DFT (r2SCAN) predicts that Y2Al3 in Fdd2 has a mean atoms-in-molecules (AIM) basin volume for Y of 17.8 Å3 and a mean atoms-in-molecules (AIM) basin volume for Al of 25.7 Å3.
DFT (r2SCAN) gives monoclinic MnPt₅ in C2/m a mean atoms-in-molecules (AIM) basin volume for Mn of 9.7 Å3 and a mean atoms-in-molecules (AIM) basin volume for Pt of 16.2 Å3.
DFT (r2SCAN) gives tetragonal MgCoRh₂ in P4/mmm a mean atoms-in-molecules (AIM) basin volume for Mg of 5.1 Å3, a mean atoms-in-molecules (AIM) basin volume for Co of 10.6 Å3 and a mean atoms-in-molecules (AIM) basin volume for Rh of 20.0 Å3.
DFT (r2SCAN) predicts that orthorhombic Zr₂Bi in Cmcm has a mean atoms-in-molecules (AIM) basin volume for Zr of 19.8 Å3 and a mean atoms-in-molecules (AIM) basin volume for Bi of 30.4 Å3.
DFT (r2SCAN) predicts that tetragonal Fe₄Ni₁₅Sn in P4/mmm has a mean atoms-in-molecules (AIM) basin volume for Fe of 10.2 Å3, a mean atoms-in-molecules (AIM) basin volume for Ni of 11.3 Å3 and a mean atoms-in-molecules (AIM) basin volume for Sn of 14.6 Å3.
DFT (r2SCAN) predicts that orthorhombic Y₃RuPt₂InSn₂ in Amm2 has a mean atoms-in-molecules (AIM) basin volume for Y of 15.1 Å3, a mean atoms-in-molecules (AIM) basin volume for Ru of 22.1 Å3, a mean atoms-in-molecules (AIM) basin volume for Pt of 28.5 Å3, a mean atoms-in-molecules (AIM) basin volume for In of 22.1 Å3 and a mean atoms-in-molecules (AIM) basin volume for Sn of 23.2 Å3.
DFT (r2SCAN) gives Co2AgZn3 in Cmmm a mean atoms-in-molecules (AIM) basin volume for Co of 12.9 Å3, a mean atoms-in-molecules (AIM) basin volume for Ag of 16.6 Å3 and a mean atoms-in-molecules (AIM) basin volume for Zn of 12.5 Å3.
DFT (r2SCAN) gives tetragonal Mg₂Ir₅B₂P in P4/mbm a mean atoms-in-molecules (AIM) basin volume for Mg of 5.0 Å3, a mean atoms-in-molecules (AIM) basin volume for Ir of 18.2 Å3, a mean atoms-in-molecules (AIM) basin volume for B of 6.5 Å3 and a mean atoms-in-molecules (AIM) basin volume for P of 12.0 Å3.
r2SCAN+U+rVV10 gives rhombohedral Tl₂AgCrI₆ in R3 a mean atoms-in-molecules (AIM) basin volume for Tl of 32.6 Å3, a mean atoms-in-molecules (AIM) basin volume for Ag of 24.5 Å3, a mean atoms-in-molecules (AIM) basin volume for Cr of 11.8 Å3 and a mean atoms-in-molecules (AIM) basin volume for I of 42.8 Å3.
r2SCAN+rVV10 predicts that trigonal Bi₂Sn₂Te₅ in P3̄m1 has a mean atoms-in-molecules (AIM) basin volume for Bi of 27.7 Å3, a mean atoms-in-molecules (AIM) basin volume for Sn of 25.5 Å3 and a mean atoms-in-molecules (AIM) basin volume for Te of 39.1 Å3.
DFT (r2SCAN) predicts that tetragonal Ta₂Co₂Pd in P4/mbm has a mean atoms-in-molecules (AIM) basin volume for Ta of 13.3 Å3, a mean atoms-in-molecules (AIM) basin volume for Co of 13.2 Å3 and a mean atoms-in-molecules (AIM) basin volume for Pd of 17.6 Å3.
r2SCAN+U+rVV10 predicts that triclinic KAg₂MnCl₆ in P1 has a mean atoms-in-molecules (AIM) basin volume for K of 20.5 Å3, a mean atoms-in-molecules (AIM) basin volume for Ag of 18.0 Å3, a mean atoms-in-molecules (AIM) basin volume for Mn of 11.6 Å3 and a mean atoms-in-molecules (AIM) basin volume for Cl of 28.9 Å3.
DFT (r2SCAN) gives tetragonal Sr₂PdAl₇ in P4̄m2 a mean atoms-in-molecules (AIM) basin volume for Sr of 19.3 Å3, a mean atoms-in-molecules (AIM) basin volume for Pd of 28.9 Å3 and a mean atoms-in-molecules (AIM) basin volume for Al of 21.0 Å3.
DFT (r2SCAN) predicts that LaY2Pd9 in P4/mmm has a mean atoms-in-molecules (AIM) basin volume for La of 17.9 Å3, a mean atoms-in-molecules (AIM) basin volume for Y of 13.3 Å3 and a mean atoms-in-molecules (AIM) basin volume for Pd of 18.6 Å3.
r2SCAN+U+rVV10 gives tetragonal In₂CrCl₄ in I4/mmm a mean atoms-in-molecules (AIM) basin volume for In of 31.0 Å3, a mean atoms-in-molecules (AIM) basin volume for Cr of 10.7 Å3 and a mean atoms-in-molecules (AIM) basin volume for Cl of 28.9 Å3.
r2SCAN+rVV10 gives monoclinic Sn₃AsSe₆ in P2₁/m a mean atoms-in-molecules (AIM) basin volume for Sn of 20.4 Å3, a mean atoms-in-molecules (AIM) basin volume for As of 17.3 Å3 and a mean atoms-in-molecules (AIM) basin volume for Se of 30.1 Å3.